Computed values

Ti4NbC4 in I4/m by vdW-DF3-opt2 → calculated band gap 0.0 eV